Calculated properties

With PBEsol, we obtain for an ultrathin sheet of ZrVSe2Te2 (biaxially strained in plane by +0.8%) an average nearest-neighbor distance of 2.609 angstrom, a distance between the outermost atomic planes of 3.419 angstrom, a shortest Te nearest-neighbour distance of 2.743 angstrom and a longest Te bond length in the first coordination shell of 2.897 angstrom. Calculations on an ultrathin sheet of HfMoTe4 (at the lattice parameters of TiMoTe4) with PBEsol yield an average nearest-neighbor distance of 2.759 angstrom, a distance between the outermost atomic planes of 3.999 angstrom and a mean bond length between the Hf site and its 6 nearest neighbours of 2.842 angstrom. Calculations on Nb2O5 (space group P21/m, monoclinic) (+2.4% axial strain along [100] at fixed cross-section) with PBE+D3(BJ) yield an average nearest-neighbor distance of 1.846 angstrom, a shortest O nearest-neighbour distance of 1.717 angstrom and a longest O bond length in the first coordination shell of 2.188 angstrom. Calculations on In3GaTe4 (space group I422) (+2% biaxial strain in the (001) plane) with r2SCAN (remark: doubtful: the cell may not be fully relaxed) yield an average nearest-neighbor distance of 3.014 angstrom, a shortest Te nearest-neighbour distance of 2.831 angstrom and a longest Te bond length in the first coordination shell of 2.831 angstrom. Calculations on GaAl5As6 (space group Cm, monoclinic) (+2% axial strain along [100] at fixed cross-section) with PBE yield an average nearest-neighbor distance of 2.492 angstrom, a shortest Ga nearest-neighbour distance of 2.506 angstrom and a longest Ga bond length in the first coordination shell of 2.532 angstrom. Calculations on a sheet of SnSe2 (on the lattice of PtSe2) with PBEsol yield an average nearest-neighbor distance of 2.683 angstrom, a distance between the outermost atomic planes of 3.245 angstrom and a mean bond length between the Sn site and its 6 nearest neighbours of 2.683 angstrom. With PBE, we obtain for β-Cu2HgI4 (space group I-42m, tetragonal) (+2.4% axial strain along [110] at fixed cross-section) an average nearest-neighbor distance of 2.681 angstrom, a shortest Cu nearest-neighbour distance of 2.640 angstrom and a longest Cu bond length in the first coordination shell of 2.654 angstrom. Calculations on BiScO3 (space group R3c) with r2SCAN (remark: doubtful) yield an average nearest-neighbor distance of 2.106 angstrom.